First-principles data

Ni3Fe4Cu [Cmmm] by DFT (PBEsol) => mixing enthalpy with respect to Cmmm Ni3Cu5 and Cmmm Ni3Fe5 -8.636 meV per atom, isotropic Poisson ratio (VRH) 0.296, longitudinal wave velocity of the polycrystalline aggregate 6.096 km s⁻¹, vt (polycrystal) 3.283 km s⁻¹, elastic-constant Debye temperature TD 492.2 K